Simulation summary

DFT-r2SCAN predicts that YRu₄Sn₆ (I4̄2m) has a formation energy per atom of -0.34 eV/atom.

DFT-PBEsol gives the K₂YO₆I(110) surface (Fm3̄m) (film thickness 8.7 Å) an E_vac − E_CBM of 4.17 eV.

DFT (LDA) gives TiMo2Si5Ge (C2) (remark: doubtful: it includes the strain energy of another functional's geometry) a formation energy per atom of -0.48 eV/atom.

optPBE-vdW gives Ta₄Nb₂MoWCo₄ (Amm2) (remark: doubtful: it includes the strain energy of another functional's geometry) a formation energy referenced to the Fmm2 phases of Ta₂NbMoCo₂ and Ta₂NbWCo₂ of -0.246 meV atom⁻¹.

DFT-PBEsol predicts that a Zn-on-In substitution (Zn_In) in Sc₃InS (R3̄m) (site fraction 1/7) has a substitution energy E_sub of 1.13 eV.

r²SCAN+rVV10 gives an Al-on-Cu substitution (Al_Cu) in Cu₆MnO₈ (I4/mmm) (site fraction 1/12) (remark: doubtful: it includes the strain energy of another functional's geometry) a substitution energy E_sub of -4.29 eV.

DFT-HSE06 gives a C-on-N substitution (C_N) (site 2 of 3) in Sc₄In₃N₇ (R3) (site fraction 1/14) a theoretical largest energy gap near the Fermi level of 2.284 eV and a theoretical HOMO-LUMO energy gap ΔE_HL of 0.000 eV.

DFT-r2SCAN gives a neutral Cu-on-Se antisite (Cu_Se) in Sr₂Cu₂SSeF₂ (P4mm) (relative to the pure elements, supercell of 32 atoms) (remark: doubtful) a formation energy E_f of 4.19 eV.

DFT-r2SCAN predicts that the RbCaCl₃(101) surface (P4/mbm) (film thickness 8.7 Å) has an E_vac − E_CBM of 1.86 eV.

DFT-PBEsol gives a neutral Sr interstitial (Srᵢ) in Sr₃LaPd₄ (P4/mmm) (relative to the pure elements, supercell of 32 atoms) (remark: doubtful) a formation energy E_f of 2.98 eV.

DFT-HSE06 gives Cu2TlAlSe4 (I-4) a theoretical largest energy gap near the Fermi level of 0.861 eV and a theoretical HOMO-LUMO energy gap ΔE_HL of 0.741 eV.

optB88-vdW gives a neutral Ag vacancy (site 2 of 3) in Ca2Ag4Zn3Al (P-4m2) (30-atom cell, from the pure elements) (remark: doubtful: it includes the strain energy of another functional's geometry) a formation energy E_f of 0.67 eV.